Formula  Symmetry  System  Theory  Wire-grid polarisation extinction ratio for 405 nm light [dB]  WGP transmittance at 405 nm [%]
Ta2Os3IrZn2  Pn-3m  gap: HSE06, wavelength: 405, period: 100, width: 30, height: 150  Meep, on r²SCAN  53.3  60